Computed values

sodium tetrafluoroborate in I-4, no. 82 / r2SCAN / volumetric mass density 1.39 g/cm3 / atomisation energy per atom 4.91 eV/atom [experimental value: NaBF4 (orthorhombic, Cmcm): density = 2.47 g/cm³ (293 K)]
YPt4Be4 in P4_2/nmc, no. 137 / r2SCAN / volumetric mass density 12.24 g/cm3 / decomposition energy (negative if stable) 74 meV per atom / atomisation energy per atom 5.52 eV/atom / density of states at the Fermi level 0.38 per eV per atom
OsInGa2 in P-42_1m, no. 113 / r2SCAN / volumetric mass density 9.49 g/cm3 / decomposition energy (negative if stable) -2 meV per atom / atomisation energy per atom 4.27 eV/atom
TlMgBr3 in P63/mmc / r2SCAN / volumetric mass density 5.14 g/cm3 / decomposition energy (negative if stable) 35 meV per atom / atomisation energy per atom 2.96 eV/atom
Ti2O3 in C2/c / r2SCAN+U+rVV10 / volumetric mass density 4.49 g/cm3 / decomposition energy (negative if stable) 6 meV per atom [experimental value: Ti2O3 (hexagonal, R-3c): density = 4.6 g/cm³ (theoretical density)]
zirconyl fluoride in C2/m, no. 12 / PBE / volumetric mass density 4.52 g/cm3 / decomposition energy (negative if stable) -14 meV per atom / atomisation energy per atom 6.52 eV/atom
NdRh6InB2 in P4/mmm, no. 123 / r2SCAN / volumetric mass density 10.27 g/cm3 / density of states at the Fermi level 0.623 per eV per atom
BaPbO2 in Fdd2, no. 43 / rev-vdW-DF2 / volumetric mass density 7.86 g/cm3 / decomposition energy (negative if stable) 39 meV per atom
Mn2TlAsTe in Ama2 / r2SCAN+rVV10 / volumetric mass density 6.39 g/cm3 / atomisation energy per atom 3.10 eV/atom / density of states at the Fermi level 0.334 per eV per atom
CsVF3 in P6_3/mmc, no. 194 / r2SCAN+U / volumetric mass density 4.77 g/cm3 / decomposition energy (negative if stable) -26 meV per atom
Y3ScH4 in Fm-3m, no. 225 / r2SCAN / volumetric mass density 4.06 g/cm3 / atomisation energy per atom 3.78 eV/atom / density of states at the Fermi level 0.475 per eV per atom
KAg3S2 in Fd-3m, no. 227 / r2SCAN+rVV10 / volumetric mass density 5.24 g/cm3 / decomposition energy (negative if stable) 21 meV per atom / atomisation energy per atom 3.24 eV/atom
Ni2CrO5 in I4_1/amd, no. 141 / r2SCAN+U+rVV10 / volumetric mass density 4.52 g/cm3 / decomposition energy (negative if stable) 82 meV per atom
CuNbI6 in Amm2, no. 38 / r2SCAN+rVV10 / volumetric mass density 5.28 g/cm3 / decomposition energy (negative if stable) 33 meV per atom / atomisation energy per atom 2.87 eV/atom
WCoSi in Cmcm, no. 63 / r2SCAN / volumetric mass density 12.52 g/cm3 / atomisation energy per atom 6.14 eV/atom / density of states at the Fermi level 0.58 per eV per atom
CsNiO2 in Ima2, no. 46 / r2SCAN+rVV10 / volumetric mass density 5.36 g/cm3 / atomisation energy per atom 4.13 eV/atom
Sc3Be4Ge2 in P-3m1, no. 164 / r2SCAN / volumetric mass density 3.94 g/cm3 / decomposition energy (negative if stable) 112 meV per atom / atomisation energy per atom 4.35 eV/atom / density of states at the Fermi level 0.49 per eV per atom
vanadium(III) oxychloride in Pmmn, no. 59 / r2SCAN+rVV10 / volumetric mass density 3.49 g/cm3 / atomisation energy per atom 5.30 eV/atom [experimental value: density = 3.45 g/cm³ (TiOCl type, single crystal, calculated from lattice constants, X-ray)]
GdRhZn in Pnma / r2SCAN / volumetric mass density 9.51 g/cm3 / atomisation energy per atom 4.35 eV/atom / density of states at the Fermi level 0.47 per eV per atom
Sm3Pd3Sb4 in I-43d, no. 220 / r2SCAN / volumetric mass density 8.72 g/cm3 / density of states at the Fermi level 0.703 per eV per atom
Ag3BiI6 in C2/m / r2SCAN+rVV10 / volumetric mass density 6.36 g/cm3 / decomposition energy (negative if stable) 11 meV per atom / atomisation energy per atom 2.43 eV/atom
MgMnCl4 in P2/c / r2SCAN+U / volumetric mass density 2.58 g/cm3 / decomposition energy (negative if stable) 1 meV per atom
Sr2Pb in Fm-3m, no. 225 / r2SCAN / volumetric mass density 4.85 g/cm3 / decomposition energy (negative if stable) 22 meV per atom / atomisation energy per atom 2.83 eV/atom
NbIBr3 in C2, no. 5 / r2SCAN+rVV10 / volumetric mass density 4.93 g/cm3 / atomisation energy per atom 3.45 eV/atom
RbNaBa2Cl6 in Fm-3m / PBEsol / volumetric mass density 3.23 g/cm3
Ba2Mn2SnAs4 in Pm / r2SCAN / volumetric mass density 5.17 g/cm3 / decomposition energy (negative if stable) 154 meV per atom / atomisation energy per atom 3.55 eV/atom / density of states at the Fermi level 0.21 per eV per atom
ordered CoTe1.5S7.5 in R3, no. 146 / PBE / volumetric mass density 2.87 g/cm3 / decomposition energy (negative if stable) 55 meV per atom / atomisation energy per atom 3.22 eV/atom
Ca5Mn3As2F10 in Cm, no. 8 / r2SCAN+U / volumetric mass density 3.83 g/cm3 / decomposition energy (negative if stable) -17 meV per atom
EuMnO2 in P4/mmm, no. 123 / r2SCAN / volumetric mass density 7.54 g/cm3 / decomposition energy (negative if stable) 13 meV per atom / atomisation energy per atom 5.30 eV/atom / density of states at the Fermi level 1.06 per eV per atom
ZrVB4 in Cmmm / r2SCAN / volumetric mass density 5.54 g/cm3 / decomposition energy (negative if stable) 85 meV per atom / atomisation energy per atom 6.69 eV/atom / density of states at the Fermi level 0.24 per eV per atom
LiCrTe2 in P-3m1, no. 164 / r2SCAN / volumetric mass density 5.54 g/cm3 / decomposition energy (negative if stable) -18 meV per atom / atomisation energy per atom 3.15 eV/atom
MnRhAs in P4/nmm, no. 129 / r2SCAN / volumetric mass density 9.18 g/cm3 / decomposition energy (negative if stable) 167 meV per atom / atomisation energy per atom 4.20 eV/atom / density of states at the Fermi level 0.38 per eV per atom